{"formula": "monoclinic hafnium oxide", "sg": "P21/c", "case": "Cu incorporated on the Hf sublattice (CuHf), charge +1, spin 1, about C1 symmetry, nucleus: O with 3 Hf at 2.07 to 2.17 Å and 1 O at 2.30 Å, 4.97 Å from the atom with the most spin", "xc": "r²SCAN on HSE06 geometries", "remark": "a lower, rearranged state exists; the ground state is unsure", "quadrupole coupling eQVzz/h of ¹⁷O [MHz]": -3.36, "net spin on the atom (in its Voronoi cell) [electrons]": 0.242}
{"formula": "alpha-quartz silica", "case": "B incorporated on the Si sublattice (BSi), charge +1, spin 1, about C2 symmetry, nucleus: O with 1 B at 1.41 Å and 1 Si at 1.66 Å, 2.2 Å from the atom with the most spin, mean of 2 alike", "xc": "r²SCAN on HSE06 geometries", "remark": "a lower, rearranged state exists; HSE06, which gave the structure, may spread the hole too far", "quadrupole coupling eQVzz/h of ¹⁷O [MHz]": 5.76, "net spin on the atom (in its Voronoi cell) [electrons]": 0.333}